We ran SCAN on YZn2Ga2 (P4/nmm) and found that its density of states within about 0.4 eV of the Fermi level is 0.241 states/eV per atom.
We ran PBEsol on TiWMn (I4mm) and found that its energy of formation is -0.18 eV/atom.
When AgHgAlGaO4 (P-6m2) (2 + 2 superlattice) is calculated with r2SCAN, the density is 8.042 g/cm³, the mean distance to the nearest neighbour is 2.031 Å, the lattice constant a is 2.943 Å, the lattice constant c is 25.83 Å, the mean distance from Al to its 6 nearest neighbours is 1.940 Å and the mean distance from Ga to its 6 nearest neighbours is 1.983 Å.
We ran PBEsol+DMFT on Ni₂SnSb (Amm2) and found that its largest lasting moment of a d shell in the paramagnet is 0.046 μB, its largest instantaneous moment of a d shell is 0.961 μB and its mass enhancement of the quasiparticles is 1.224.
We ran r2SCAN on WPtRhCo (Ama2) (1/1 superlattice) and found that its volume is 13.8 Å³/atom.
We ran PET-OMat-S (machine-learned potential) on LiCuAl₂Se₂S₂ (C2) (1/1 superlattice) and found that its energy of formation is -0.95 eV/atom.
When ZrNbGa (P4/nmm) is calculated with PET-MAD-S 1.6 (machine-learned potential), the volume is 19.2 Å³/atom.
We ran r2SCAN on HfAuGeSi (P4/nmm) and found that its density of states within about 0.4 eV of the Fermi level is 0.384 states/eV per atom.
When SrMg₂P₂ (I4/mmm) is calculated with r2SCAN, the energy of formation is -1.01 eV/atom.
When Sn₃Ge₃S₂Se₂Te₂ (Pmn2₁) (2/2 superlattice) is calculated with HSE06, the volume is 26.4 Å³/atom.
We ran M05 on BaGaBi (P3m1) and found that its calculated band gap is 0.90 eV.
When YCoFeGe₂ (I4̄m2) is calculated with PBEsol, the volume is 15.4 Å³/atom.
We ran WC on MgYCuP₂ (P3m1) (remark: doubtful: it includes the strain energy of another functional's geometry) and found that its energy of formation is -0.95 eV/atom.
We ran PBEsol+SOC on CeAuGe (P63mc) and found that its net moment is 0.32 μB/atom.
We ran r2SCAN on TaCoNiAl (F4̄3m) (1/1 superlattice) and found that its elastic Debye temperature is 320.3 K.
We ran vdW-DF-cx on Ir₄GaSn₂Pb (P6̄m2) (1/1 superlattice) and found that its calculated band gap is 0.00 eV.
We ran PBEsol+SOC on FeCoZnSi (P4/mmm) (1/1 superlattice) and found that its calculated band gap is 0.00 eV.
When a 2D slab of VSe₂H (bilayer, 0° twist, Se atop Se) is calculated with HISS, the calculated smallest direct gap is 2.760 eV.
We ran PBEsol on Ti₃Au (P4/mmm) and found that its energy of formation is -0.26 eV/atom.
When Y₂NiRh (Pmma) (1/1 superlattice) is calculated with PBEsol, the density of states within about 0.4 eV of the Fermi level is 0.534 states/eV per atom, the shear modulus (Hill average) is 30.79 GPa, the Young's modulus (Hill average) is 83.09 GPa, the Poisson's ratio (Hill average) is 0.349, the longitudinal speed of sound in a polycrystal is 4.450 km/s and the transverse speed of sound in a polycrystal is 2.143 km/s.
When Rh2Ag (P-3m1) is calculated with r2SCAN, the bulk modulus is 195 GPa.
We ran TPSS on BaPdAgSb₂ (P4/nmm) (remark: doubtful: it includes the strain energy of another functional's geometry) and found that its energy of formation is -0.69 eV/atom.
When PdAg₂Au₂ (Pmmm) (1/1 superlattice) is calculated with EAM (force field), the bulk modulus is 147 GPa.
We ran HSE06 on CsRbH2Te2 (Pm) (1 + 1 superlattice) and found that its calculated band gap is 3.31 eV.